Computed values

formula, symmetry, system, theory, remark, result
CF_ads → C_ads + F_ads on Ru(0001) (I precoverage = 5.9 nm⁻²), -, A = 1.02 nm², r²SCAN+rVV10//rev-vdW-DF2, not checked against measurements, "reaction energy E_rxn, non-interacting separate adsorbates -0.27 eV"
tetragonal strontium titanate, -, "Tc atom occupying a Ti lattice site, charge +2, spin 1/2, about C1 symmetry, nucleus: Ti with 6 O at 1.89 to 2.01 Å, 3.94 Å from the atom with the most spin", r²SCAN on HSE06 geometries, some of the distortion may be the host's own, site spin magnetisation (Voronoi-cell integration) 0.008 electrons
alpha-arsenic triselenide, -, Mn in an interstitial position, r²SCAN+rVV10, -, "shortest Mn–Se separation, defect charge +2 2.63 Å; shortest Mn–Se separation, defect charge -1 2.42 Å; shortest Mn–Se separation, defect charge -2 2.42 Å"
non-crystalline In-Ga oxide of metal composition In:Ga = 3:1, -, "Ga atom (bonded to 4 O; 3.68 Å from the defect) at interstitial H (charge -1; as a hydroxyl; nearest metals Ga at 2.7 Å, Ga at 2.7 Å, In at 2.8 Å, In at 2.8 Å and Ga at 3.2 Å)", LAK on r²SCAN geometries, "such values missed their lab check; a learned potential made the glass; metals trap two of the electrons, and in HSE06 such forms are almost never as stable as charge +1; includes a lasting rearrangement of the glass", ⁷¹Ga quadrupolar coupling constant C_Q 23.9 MHz
polar orthorhombic (Pca21) Hf0.5Zr0.5O2 with Ca on 6.25% of the cation sites and compensating vacancies on 3.12% of the O sites, -, "(111) film at +2% biaxial strain, one quasi-random Hf15Zr15Ca2O62 cell, uniform polarization reversal with the polar and spacer layers swapping roles", r²SCAN+rVV10, -, cell volume per cation at the saddle point 34.32 Å³; calculated band gap E_g (at the transition state) 4.2 eV
Mg_In near the a-HfO₂/a-In₃GaZn₂O₈ interface, -, "1.1 Å into the amorphous In3GaZn2O8 from interface 2, at a site bonded to 6 O, Fermi level at the VBM of amorphous In3GaZn2O8, against hcp Mg and tetragonal In", HISS, one site in one model; not converged with the cell's size; a hybrid's energy for a metal is a doubtful reference; not checked against measurements, ΔH_f (q = +1) -2.81 eV; ΔH_f (q = 0) -0.56 eV
AlMe2Cp(a) → AlMeCp(a) + CH₃(a) over Al/Ru-terminated RuAl (110), -, -, RPBE//rev-vdW-DF2, no saddle was found on the path; the top lies below the separated reactants or products, "apparent activation energy along the proposed path, relative to the reactant in the gas phase -1.08 eV"
AlH₂(N(CH₃)₂)* on Al-terminated Ni₂Al₃(101̄1), -, -, detailed balance with unit sticking on optB88-vdW//rev-vdW-DF2, the same calculation in rev-vdW-DF2 missed its lab check on binding energies, log10 of the rate constant for desorption in s⁻¹ at 200 °C -10.0; log10 of the rate constant for desorption in s⁻¹ at 300 °C -5.2; log10 of the rate constant for desorption in s⁻¹ at 400 °C -1.8
a-In–Ga–Zn–O with cation ratio In:Ga:Zn = 1:2:1, -, "O atom (bonded to 3 In; 3.12 Å from the defect) at an O vacancy holding two H (charge 0; as two H on metals; the missing O was bonded to 2 In, 1 Ga and 1 Zn; nearest metals Zn at 2.1 Å, In at 2.2 Å, Ga at 2.3 Å, In at 2.4 Å and In at 3.3 Å)", DFT (r2SCAN), not checked against measurements; a learned potential made the glass; with the core hole its sign may differ, "initial-state O 1s core-level binding energy shift relative to the O average in the defect-free film -0.35 eV; ΔE_B(O 1s, initial state) with respect to the same site in the defect-free cell 0.23 eV"
non-crystalline In-Ga oxide of metal composition In:Ga = 1:1, -, "O atom (bonded to 2 In and 1 Ga; 3.03 Å from the defect) at an O vacancy holding one H (charge +1; as H on metal; the missing O was bonded to 2 In and 2 Ga; nearest metals Ga at 2.1 Å, In at 2.2 Å, Ga at 2.4 Å, In at 2.9 Å and In at 3.4 Å)", DFT (r2SCAN), such values missed their lab check; a learned potential made the glass; the structure isn't a minimum in HSE06, ¹⁷O quadrupolar coupling constant C_Q 6.41 MHz; EFG asymmetry parameter η 0.15
solid Fe(C7H7O2)(C5H5) (C7H7O2 has SMILES COC([O-])=C1C=CC=C1), -, "molecular crystal, space group P21/c, 8 formula units per primitive cell", r²SCAN-D4//rev-vdW-DF2, the same calculation in rev-vdW-DF2 missed its lab check on differences between like compounds, "sublimation energy excluding zero-point and thermal contributions 95.6 kJ mol⁻¹; molar enthalpy of sublimation at T = 298 K, taken as the electronic sublimation energy minus 2RT 90.6 kJ mol⁻¹; van der Waals (D4) contribution to the static-lattice sublimation energy 54.5 kJ mol⁻¹"
gaseous CoOF2, -, name: difluorooxocobalt, binary-encounter-Bethe (BEB) theory on G0W0 levels//ωB97X-D3(BJ), not checked against measurements, electron-impact total ionization cross section (TICS) at 200 eV 6.60 Å²; electron-impact total ionization cross section (TICS) at 500 eV 4.57 Å²; electron-impact total ionization cross section (TICS) at 1000 eV 2.98 Å²
the reaction O2* → 2 O* on Ir(111) precovered with 7.8 Cl per nm², -, 1.03 nm² cell, rev-vdW-DF2, "not checked against measurements; the layer rearranges into a higher form than its reference, and a lower one may exist; the search may have missed a lower arrangement of the layer", "reaction energy E_rxn, non-interacting separate adsorbates -1.24 eV"
W(110)/m-HfO₂(010)/W(110) stack with 5.6 extra O atoms per nm², -, "La on Hf's site (2.7 Å into the monoclinic HfO2(010) from the electrode's outer plane; nearest its centre are La at 0.0 Å, O at 2.2 Å and O at 2.4 Å) in a stack", PBEsol on r²SCAN geometries, atoms' shifts narrowly missed their lab check; one small model of the interface; includes a wider rearrangement of the stack; atoms move off their sites, "defect-induced Hf 4f BE shift without final-state effects (mean of 2 atoms 3.6 Å from the defect center) -0.11 eV; initial-state O 1s binding energy shift due to the defect, for a single atom 3.6 Å from the defect centre -0.17 eV; initial-state Hf 4f binding energy shift due to the defect, for a single atom 3.7 Å from the defect centre -0.17 eV"
2H-molybdenum diselenide, -, "Bi atom occupying a Se lattice site, using elemental reference phases for the atomic chemical potentials", r²SCAN+rVV10 with HSE06 band edges, not checked against measurements, defect formation enthalpy with the Fermi energy at midgap 1.99 eV; equilibrium charge state for a mid-gap Fermi level -1 e
polar orthorhombic Hf₀.₇₅Zr₀.₂₅O₂ with Ti substituting for 6.25% of the cations, -, "0 GPa, one Hf₂₃Zr₇Ti₂O₆₄ quasirandom supercell, lowest of the unconstrained ferroelectric switching paths found, 32 formula units", r²SCAN+rVV10, not checked against measurements, polarization reversal barrier 56.3 meV per formula unit
elementary step WO(C₂H₄)Cl₃* + * → WOCl₃* + C₂H₄* on W(110), -, -, harmonic transition-state theory on r²SCAN+rVV10//rev-vdW-DF2, "the same calculation in rev-vdW-DF2 missed its lab check on barriers; only an estimate, as no saddle converged", log10 k_fwd (s⁻¹) at 200 °C 3.6; log10 k_fwd (s⁻¹) at 300 °C 5.3; log10 k_fwd (s⁻¹) at 400 °C 6.5; log10 of the reverse reaction rate per site in s⁻¹ at unit coverages and 300 °C -2.2
gas-phase reaction CpRh(CO)2 + HBr → RhBr(CO)₂ + C5H6, -, -, ωB97X-D3(BJ), -, "first reactant's reacting Rh–C bond length 2.23 Å; Mayer bond order of the reacting Rh-C bond in the first reactant 1.68; net charge on the Rh atom in reactant 1 by Hirshfeld partitioning 0.21 e; R_H–Br (reacting bond in reactant 2) 1.42 Å; H-Br Mayer BO (reacting bond, reactant 2) 0.99"
the reaction AlI3* → AlI2* + I* on Al/Sc-terminated Al3Sc(111) precovered with 8.6 Cl per nm², -, 1.16 nm² cell, harmonic transition-state theory on optB88-vdW//rev-vdW-DF2, "the same calculation in rev-vdW-DF2 missed its lab check on clean surfaces' barriers; the saddle has no imaginary mode on a rigid slab; any barrier to entering the layer is left out; may be too fast, as any rise to the separated fragments isn't counted", "log10 of the reactive uptake coefficient at 300 °C, excluding site blocking by the layer -6.9"
bare (110)-oriented NiAl surface, -, "ordered monolayer of the thiol C6H6S (R-SH → RS* + ½ H2, R = phenyl), coverage 3.46 molecules nm⁻², 2 per surface cell", rev-vdW-DF2, -, mean count of surface attachment bonds 3 per molecule; average length of the bonds between the molecule's sulfur and surface nickel 2.27 Å; average length of the bonds between the molecule's sulfur and surface aluminum 2.59 Å
TiI₄ on Al-terminated Al₃Ti(110) with 17.9 Ti atoms per nm² preadsorbed, -, A = 1.4 nm², rev-vdW-DF2, the program warned about an electronic state; it may split as it lands, "shortest bond from adsorbate Ti to surface Ti 2.52 Å; d(I_ads–Ti_surf), shortest 2.86 Å; longest Ti–I bond in the adsorbed species 3.33 Å"
aluminum arsenide (AlAs), #216, "uniaxial deformation normal to the (110) planes, Poisson effect suppressed", DFT (r2SCAN), -, ΔV/V_0 at 1.2% tensile strain 1.2 %; ΔV/V_0 at 3% tensile strain 3.0 %; ΔV/V_0 at 6% tensile strain 6.0 %; ΔV/V_0 at 9% tensile strain 9.0 %; ΔV/V_0 at 12% tensile strain 12.0 %; ΔV/V_0 at 15% tensile strain 15.0 %
Al(CH₃)₃_ads + MoF₆_ads → Al(CH₃)₃F_ads + MoF₅_ads over Mo(111), -, -, harmonic transition-state theory on r²SCAN+rVV10//rev-vdW-DF2, "the same calculation in rev-vdW-DF2 missed its lab check on barriers; the path may rise further; a lower minimum lies just before the saddle; only an estimate, as no saddle converged; further bonds break past the saddle", "log10 of the forward rate constant in s⁻¹ at 200 °C, per site at unit coverages 9.4; log10 of the forward rate constant in s⁻¹ at 300 °C, per site at unit coverages 9.6; log10 of the forward rate constant in s⁻¹ at 400 °C, per site at unit coverages 9.8"
polar Pca2₁ phase of HfO₂ with 6.25 cat.% Ca and compensating vacancies on 3.12% of O sites, -, "epitaxially strained to the (111) plane of the polar phase at -2% biaxial strain, in its own lowest-energy orientation, single Hf₃₀Ca₂O₆₂ SQS", r²SCAN+rVV10, -, volume per cation site 32.73 Å³; mean in-plane stress (tensile positive) -7.9 GPa